Computed values

[rev-vdW-DF2] SiH2F adsorbed on Co/Si-terminated CoSi2(110): shortest bond from adsorbate Si to surface Co = 2.28 Å, shortest bond from adsorbate Si to surface Si = 2.34 Å, shortest bond from adsorbate H to surface Co = 1.60 Å, F-Si bond length within the adsorbate = 1.61 Å, longest Si-H bond length within the adsorbate = 1.69 Å